Simulation summary

compound	symmetry	system	method	average nearest-neighbor distance [Å]	distance between the top and bottom atomic planes of the slab [Å]	separation of the closest pair of atoms [Å]
HgSr2AsSb	No. 36	(110) surface plane, t_film = 8.8 Å	DFT-HSE06	2.818	8.448	2.611